Simulation summary

Formula	Symmetry	System	Method	Remark	Result
NbIr5	P2/m	-	r2SCAN	-	volume 14.7 Å³/atom
Sn3Si4	C2/m	neutral Sn-on-Si antisite (site 4 of 4), 42-atom cell	r2SCAN+SOC	-	density of states within about 0.4 eV of the Fermi level 0.028 states/eV per atom
ordered In0.4Al0.6P0.4As0.6	C2, No. 5	(100) slab, 9.1-Å-thick slab	r2SCAN+SOC	-	computed band gap 1.31 eV
Co4PdPt2Mn2	C2/m, No. 12	-	HSE06	doubtful: it includes the strain energy of another functional's geometry	energy of mixing from Co4Pd3Mn2 and Co4Pt3Mn2 in the C2/m structure -7.164 meV/atom
ordered Zr0.5Ti0.5Pd	-	(110) slab, around 13 Å in thickness, indices relative to the ordered structure's axes, outermost Pd exchanged for Pt	vdW-DF-cx	-	work function 3.45 eV
cerium fluorosulfide	P4/nmm, No. 129	(001) slab, 13.8-Å-thick slab	PBEsol	-	density of states within about 0.2 eV of the Fermi level 2.241 states/eV per atom; spin polarisation near the Fermi level 97.00 %; largest spin moment on one atom 0.903 μB
Pd2NiAu3Sn6	C2/m, No. 12	-	WC	doubtful: it includes the strain energy of another functional's geometry	formation energy -0.27 eV/atom
NbSi	P213, No. 198	(001) slab, 5.0-Å-thick slab	r2SCAN+rVV10	-	surface energy 2.17 J/m2
UCuSb2	P4/nmm, No. 129	(101) slab, 7.8-Å-thick slab	PBEsol+SOC	-	surface energy 1.04 J/m2
CaPdBi	-	(100) slab, around 11 Å in thickness, indices relative to the ordered structure's axes, outermost Bi exchanged for In	HSE12	-	density of states within about 0.2 eV of the Fermi level 0.311 states/eV per atom
cation-ordered rock salt lithium orthoniobate	-	Ni-on-Li substitution, 1 out of 12	PBEsol+DMFT	-	largest lasting moment of a d shell in the paramagnet 0.961 μB; largest instantaneous moment of a d shell 1.030 μB
BSi2P	I-42d, No. 122	Ga-on-B substitution, 1 out of 10	r2SCAN	-	substitution energy 1.32 eV
MoMnIr2	P4/mmm, No. 123	neutral O interstitial, 32-atom supercell, elemental reference states	PBEsol	-	formation energy -0.16 eV
barium orthotitanate	P21/c, No. 14	Bi-on-Ba substitution (8-fold site), 1 out of 8	PBEsol	-	net spin moment of the cell 1 μB; largest spin moment on one atom 0.180 μB
ordered In0.25Ga0.75Se0.875S0.125	-	I-on-Se substitution (site 1 of 7) in a sheet, 1 out of 14	PBEsol	doubtful	work function 4.31 eV
Ba2HfS2Se2	I4/mmm	(100) surface, 7.4 Å film	HSE06	-	electron affinity 2.99 eV
PdCo7Si2Ge2	Pm, No. 6	neutral Si-on-Ge antisite defect (site 1 of 2), supercell of 24 atoms	r2SCAN	-	density of states within about 0.4 eV of the Fermi level 0.611 states/eV per atom; spin polarisation near the Fermi level -40.58 %; net spin moment of the cell 11.52 μB; largest spin moment on one atom 1.292 μB
CoNi3	Imm2, No. 44	(100) slab, 3.7-Å-thick slab	PBEsol	-	computed band gap 0.00 eV
PtSeTe	P3m1	Fe substituting for Pt (site 2 of 4), 25% Fe	r2SCAN	-	density of states within about 0.4 eV of the Fermi level 0.449 states/eV per atom; spin polarisation near the Fermi level -11.20 %; net spin moment of the cell 3.894 μB; largest spin moment on one atom 3.414 μB
Sr4Mg3Al	P4/mmm, No. 123	neutral Mg-on-Sr antisite defect (8-fold site), supercell of 32 atoms	HSE06	-	density of states within about 0.4 eV of the Fermi level 0.673 states/eV per atom
FrCrSe2	R-3m, No. 166	-	LAK	doubtful: it includes the strain energy of another functional's geometry	formation energy -0.95 eV/atom
Ca6Pd5Ag	Cmmm, No. 65	(010) slab, 14.9-Å-thick slab	LDA	-	work function 2.48 eV
BiSbTe3	-	nanosheet	r2SCAN+D3(BJ)	doubtful	electron affinity 4.34 eV
BaSn2Te3	Pmc21, No. 26	-	HSE06	-	lattice constant a 4.436 Å; lattice constant b 11.91 Å; lattice constant c 8.160 Å; density 5.837 g/cm³; mean distance to the nearest neighbour 3.099 Å; shortest distance between two atoms 2.904 Å
Y2Pt5Cu5	Pmmm, No. 47	neutral Pt-on-Y antisite defect (6-fold site), supercell of 24 atoms	LDA	-	density of states within about 0.4 eV of the Fermi level 0.530 states/eV per atom
Sc3Hf2ZrN6	C2/m, No. 12	(010) slab, 14.3-Å-thick slab	HSEsol	-	work function 2.43 eV
LaPdAuSn2	P21/m	(010) surface, 9.2 Å film	EV93	-	density of states within about 0.2 eV of the Fermi level 0.578 states/eV per atom
La2Pd6B	R-3m, No. 166	P-on-B substitution, 1 out of 4	r2SCAN	-	substitution energy -1.33 eV
ordered Sr0.5Ca1.5Ge	Pmc21, No. 26	(110) slab, 12.8-Å-thick slab	HSE06	-	ionization potential 2.53 eV
YbOBr	P4/nmm	Cl substituting for Br, 1 in 8	HSE06+D3(BJ)	doubtful: it includes the strain energy of another functional's geometry	substitution energy -0.17 eV
Hf3NbN4	R-3m	-	optPBE-vdW	doubtful: it includes the strain energy of another functional's geometry	formation energy -1.69 eV/atom
aluminum monoxycarbide	I-42d, No. 122	(110) slab, 7.8-Å-thick slab	LAK	-	computed smallest direct gap 1.698 eV